{"formula": "ordered AlP0.5As0.5", "sg": "Pm", "xc": "GGA-PBE", "remark": "without LO-TO splitting", "highest-frequency Γ mode without LO–TO splitting [1/cm]": 420}